Simulation summary

We ran DFT-PBEsol on Sc3Ga4AlAs8 (space group Pm) (remark: doubtful) and found that its hole mass (harmonic mean over directions) is 0.194 m_e.
We ran DFT-PBEsol on BaRhIrSn2 (space group I-4m2) and found that its energy of formation is -0.51 eV per atom.
We ran DFT-PBEsol on Fe2Pd6Ag(001) (space group C2/m) (7.6 Å thick layer) and found that its net moment is 0.98 μB per atom.
We ran DFT-r2SCAN on neutral B_i in Ti2B3 (space group Cmcm) (B-rich environment, 50 atoms per supercell) and found that its defect formation energy is 2.75 eV.
When La2CuZnSi2 (space group P-6m2) is calculated with SevenNet-l3i5 (machine-learned potential), the lowest optical phonon at the zone centre (negative if imaginary) is 68.40 cm⁻¹.
We ran DFT-r2SCAN on NbNiCuAl(110) (space group F-43m) (8.5 Å thick layer) and found that its surface energy is 1.97 J/m².
We ran PET-MAD-S 1.6 (machine-learned potential) on MgHg4SeTe4 (space group Imm2) and found that its lowest optical phonon at the zone centre (negative if imaginary) is 17.87 cm⁻¹.
We ran DFT-r2SCAN on Cd_Zn in ZnBr2 (zinc dibromide) (space group I-42d) (1 out of 10) and found that its lattice constant a is 5.833 Å, its lattice constant c is 10.78 Å, its mean distance from the doped site to its 4 nearest neighbours is 2.621 Å and its change in volume per atom is 1.520 %.
We ran WC on the (101) surface of Lu2MoO6 (space group I-42m) (7.7 Å film) (remark: doubtful: it includes the strain energy of another functional's geometry) and found that its surface energy is 0.75 J/m².
We ran DFT-HSE06 on Al_Ga (site 1 of 3) in Y2AuZn3Ga4 (space group C222) (1 out of 12) and found that its substitution energy is 0.06 eV.
We ran PET-OMat-S (machine-learned potential) on a neutral Pd interstitial in BaPd4B (space group Pnma) (24-atom cell, from the pure elements) and found that its defect formation energy is 2.51 eV.
We ran r2SCAN+rVV10 on Re_Si in CdI2-type silicon disulfide (1 out of 24) and found that its lattice constant a is 3.292 Å, its lattice constant c is 5.881 Å, its mean distance from the doped site to its 6 nearest neighbours is 2.388 Å and its change in volume per atom is 0.516 %.